the gas-phase reaction AlH2(CH3CH(CH3)O) → AlH2(CH3) + CH3CHO
functional: r2SCAN-D4//PBE0-D3(BJ)
remark: the same calculation in ωB97M-V missed its lab check on main-group barriers; the saddle lies below the separated products
activation enthalpy at 298 K (one step): 135.8 kJ/mol

gas-phase reaction CH3CH2SH + SiH(OSiH3)3 → H2 + Si(OSiH3)3(SCH2CH3), second reactant: a molecular model of a hydride; surface modeled: silica
functional: r2SCAN-D4//ωB97X-D3(BJ)
remark: not checked against measurements
activation enthalpy at 298 K (from separated reactants, singlet path): 160.8 kJ/mol

gas-phase reaction Zr(NMe2)3(StBu) → Zr(NMe2)3(SH) + Me2C=CH2
functional: PBE0-D3(BJ)//ωB97M-V
remark: not checked against measurements
activation enthalpy at 298 K (one step): 215.7 kJ/mol

reaction CuCl(g) + SiH₄(g) → Cu(SiH₃)(g) + HCl(g)
functional: PBE0-D3(BJ)//ωB97X-D3(BJ)
remark: not checked against measurements
activation enthalpy at 298 K (from separated reactants, singlet path): 64.3 kJ/mol

gas-phase reaction HfCl4 + Si(NH2)4 → Hf(NHSi(NH2)3)Cl3 + HCl, second reactant: a molecular model of an amino group; surface modeled: silicon nitride
functional: PBE0-D3(BJ)//ωB97X-D3(BJ)
remark: not checked against measurements; the saddle lies below the separated products; another of the model's groups binds in the highest saddle, which may lie too low
activation enthalpy at 298 K (from separated reactants, singlet path): -21.7 kJ/mol

the gas-phase reaction BH2Ph → BH + C6H6
functional: r2SCAN-D4//PBE0-D3(BJ)
remark: not checked against measurements; the saddle lies below the separated products
activation enthalpy at 298 K (one step): 393.5 kJ/mol

gas-phase reaction P(OiPr)3 → PH(OiPr)2 + Me2CO
functional: ωB97M(2)//PBE0-D3(BJ)
remark: not checked against measurements
activation enthalpy at 298 K (one step): 255.5 kJ/mol

gas-phase reaction SnH3(OEt) → SnH4 + MeCHO
functional: CCSD(T)//PBE0-D3(BJ)
remark: not checked against measurements
activation enthalpy at 298 K (one step): 218.9 kJ/mol

gas-phase reaction Co(EtCp)2 + H2 → Co(EtCp)H + EtCpH
functional: PBE0-D3(BJ)
remark: not checked against measurements; the saddle lies below the separated products; a ground state's spin is unsure; the products need a change of spin; oxidative addition wasn't searched
activation enthalpy at 298 K (one step, from separated reactants): 135.5 kJ/mol
activation entropy at 298 K and 1 bar (one step, from separated reactants): -104 J/(mol K)

the gas-phase addition RuO4 + H2 → RuH(O)3(OH)
functional: PBE0-D3(BJ)//ωB97X-D3(BJ)
remark: not checked against measurements
activation enthalpy at 298 K (from separated reactants, singlet path): 228.0 kJ/mol

gas-phase reaction WEt6 + NH3 → WEt5(NH2) + C2H6
functional: ωB97M(2)//PBE0-D3(BJ)
remark: not checked against measurements; the barrier from the reactants' complex may be much higher
activation enthalpy at 298 K (one step, from separated reactants): 75.2 kJ/mol

gas-phase reaction InEt3 + H2S → InEt2(SH) + C2H6
functional: r2SCAN-D4//PBE0-D3(BJ)
remark: not checked against measurements; the barrier from the reactants' complex may be much higher
activation enthalpy at 298 K (one step, from separated reactants): 4.4 kJ/mol